Computed values

Y$_2$GeS (R$\bar{3}$m, no. 166)
functional: r2SCAN
shear modulus: 48 GPa
Young's modulus: 118 GPa

TaMo$_4$ intermetallic (I4/mmm, no. 139)
functional: r2SCAN
shear modulus: 122 GPa
Young's modulus: 316 GPa

Zr3Cu2Tl2 (Cmmm)
functional: r2SCAN
shear modulus: 47 GPa
Young's modulus: 124 GPa

magnesium mercury oxide Mg$_3$HgO$_4$ (Pmn2$_1$, no. 31)
functional: r²SCAN+rVV10
shear modulus: 37 GPa
Young's modulus: 100 GPa

Ge$_2$SbTe$_4$ (C2/m, no. 12)
functional: r²SCAN+rVV10
shear modulus: 17 GPa
Young's modulus: 45 GPa

B2 YCd (Pm-3m)
functional: r2SCAN
shear modulus: 32 GPa
Young's modulus: 82 GPa

CoPt3O6 (Cmmm)
functional: r²SCAN+U
shear modulus: 81 GPa
Young's modulus: 217 GPa

Al3CrO6 (R3)
functional: r2SCAN
shear modulus: 152 GPa
Young's modulus: 379 GPa

lithium hafnium arsenide Li$_2$HfAs$_2$ (P$\bar{3}$m1, no. 164)
functional: r²SCAN+rVV10
shear modulus: 49 GPa
Young's modulus: 118 GPa

Sc$_2$RuAl$_3$ intermetallic (P6$_3$/mmc, no. 194)
functional: r2SCAN
shear modulus: 75 GPa
Young's modulus: 187 GPa

fluorite-type nickel disilicide
functional: PBEsol
shear modulus: 52 GPa
Young's modulus: 142 GPa

HfGeS$_3$ (Pnma, no. 62)
functional: r²SCAN+rVV10
shear modulus: 18 GPa
Young's modulus: 45 GPa

ScTi2N2 (R-3m)
functional: r2SCAN
shear modulus: 103 GPa
Young's modulus: 261 GPa

beta-germanium nitride (P6$_3$/m, no. 176)
functional: r2SCAN
shear modulus: 88 GPa
Young's modulus: 230 GPa
experiment: Ge3N4 (γ, spinel, Fd-3m): shear modulus 141 GPa (nanoindentation)

strontium hafnium oxide Sr$_2$HfO$_4$ (P4$_2$/ncm, no. 138)
functional: r2SCAN
shear modulus: 64 GPa
Young's modulus: 165 GPa

Th$_4$BS$_3$ (Cmmm, no. 65)
functional: r2SCAN
shear modulus: 55 GPa
Young's modulus: 141 GPa